Simulation summary

At the r2SCAN+U level, Li5MnO4 in P-1, no. 2 shows a total magnetic moment per atom of 0.00 μB/atom.
According to r2SCAN+rVV10, CoIn2Se4 in I-42m has a total magnetic moment per atom of 0.00 μB/atom.
According to r²SCAN, TiNi4Zn5 in P4/mmm, no. 123 has a total magnetic moment per atom of 0.00 μB/atom.
According to r²SCAN, La2MgMnC in P4/mmm, no. 123 has a total magnetic moment per atom of 0.00 μB/atom.
At the r²SCAN level, CoRhGa2 in P4/mmm, no. 123 shows a total magnetic moment per atom of 0.00 μB/atom.
According to r²SCAN, CrFeB in Fmmm, no. 69 has a total magnetic moment per atom of 0.00 μB/atom.
According to r2SCAN+U+rVV10, NaScVBr6 in P-31c, no. 163 has a total magnetic moment per atom of 0.33 μB/atom.
At the r²SCAN level, full-Heusler Co2CrAl shows a total magnetic moment per atom of 0.75 μB/atom. In experiments on it, the saturation moment per atom is 0.388 μB (ground state).
According to r²SCAN, TaSBr in F-43m has a total magnetic moment per atom of 0.17 μB/atom.
At the r2SCAN+rVV10 level, MnC6N2H4Br2 in P21 shows a total magnetic moment per atom of 0.00 μB/atom.
According to r2SCAN+U, Tl3NiMn2Cl9 in P-3m1 has a total magnetic moment per atom of 0.00 μB/atom.
According to r²SCAN, Y6PuO12 in R-3, no. 148 has a total magnetic moment per atom of 0.11 μB/atom.